DFT results

According to SevenNet-0 (machine-learned potential), tetragonal Sc2RuAgC in P4/mmm, no. 123 has a B_0 of 128 GPa.